Computed values

the reaction SiBrCl* → SiBr* + Cl* on Si-terminated tetragonal WSi2(112); harmonic transition-state theory on r²SCAN+rVV10//rev-vdW-DF2 (remark: the same calculation in rev-vdW-DF2 missed its lab check on barriers); log10 k<sub>f</sub>(200 °C) in s⁻¹: 8.8; log10 k<sub>f</sub>(300 °C) in s⁻¹: 9.5; log10 k<sub>f</sub>(400 °C) in s⁻¹: 9.9; log₁₀(k_−1/s⁻¹), reverse step, per site with θ = 1 for each reacting adsorbate, T = 300 °C: 6.5